Computed values

Sr2NiF6 [Cmce] by PBEsol → magnetic moment 0.22 μB/atom
La4SbTe3 [Cmmm] by PBEsol → density of states within about 0.2 eV of the Fermi level 0.564 states/eV per atom
Mn6ZnGe [P-6m2] by PBEsol → volume 11.2 Å³/atom
SbAlO3 [R3m] by HSE06 → theoretical band gap 4.29 eV
Al3BN3Sb [Amm2] by r2SCAN → density 4.021 g/cm³, mean distance to the nearest neighbour 1.802 Å, lattice constant a 3.156 Å, lattice constant b 7.887 Å, lattice constant c 8.480 Å, mean distance from the N site to its first shell of neighbours 1.772 Å
Cd2PbS3 [P-3m1], on the lattice of Mg2PbS3 by SCAN → electron effective mass 0.23 m_e
Zr4Ru2NiGa [R-3m], under uniaxial strain of +1.6% in the [0001] direction by r2SCAN → lattice constant a 4.602 Å, lattice constant c 23.04 Å, density 8.197 g/cm³, mean distance to the nearest neighbour 2.798 Å, shortest distance from Ga to its first shell of neighbours 2.860 Å, longest distance from Ga to its first shell of neighbours 3.275 Å
Gd2NiZn3 [Pmm2], under uniaxial strain of +0.75% in the [010] direction by PET-OMat-S (machine-learned potential) → energy relative to the unstrained cell 0.258 meV/atom, uniaxial stress, positive in tension 0.575 GPa